Simulation summary

[r2SCAN] orthorhombic K3Sr2Ca2Bi3F20 (space group Amm2), element: F: formation energy of a surface F vacancy = 4.78 eV